compound, space group, method, average distance from the Li site to its 10 nearest neighbors [Å]
monoclinic LiHTe, "P2_1/m, monoclinic", DFT-PBEsol, 2.998